Calculated properties

According to r2SCAN on HSE06 geometries, a substitutional nitrogen impurity at the oxygen site next to a vacant aluminum site in theta-alumina (charge -3, spin 1/2, on the Al site with 4 O at a mean 1.77 Å and the O site with 3 Al at a mean 1.83 Å, about Cs symmetry, nucleus: Al with 4 O at 1.75 to 1.78 Å, 4.25 Å from the atom with the most spin) (remark: the isotropic part lacks core polarization) has a ²⁷Al Fermi contact coupling A_iso of 6.78 MHz and a b(²⁷Al) = (A_∥ − A_iso)/2 of 0.78 MHz.